Simulation summary

Task: estimate the MACE-MPA-0 (machine-learned potential) result for Bi3Se2S in P-3m1.
Answer: formation energy -0.18 eV per atom

Task: estimate the PET-MAD-S 1.6 (machine-learned potential) result for Mo2AsP in Pmc21.
Answer: formation energy -0.42 eV per atom